Simulation summary

the gas-phase dissociative ionization e⁻ + Ru(MeCp)H → Ru(MeCp) + H⁺ + 2 e⁻ was studied in CCSD(T)//ωB97X-D3(BJ) (remark: not checked against measurements; some of this molecule's thresholds have a large triples correction), where its thermochemical reaction threshold ΔE(0 K) equals 16.93 eV.